Simulation summary

neighbouring Mg_B + V_N pair in unsupported monolayer h-BN
functional: r2SCAN+rVV10
remark: depends on the cell's size; not checked against measurements
E_bind (neutral pair from neutral constituents, isolated defects minus complex): 5.59 eV

Al3 Li1 (Pm-3m, #221), Al-Li divacancy
functional: RPBE
remark: not checked against measurements; its lowest form is 2 × Li vacancy plus Li on Al's site
E_bind (2 × Li vacancy and Li on Al's site, isolated defects minus complex): -0.02 eV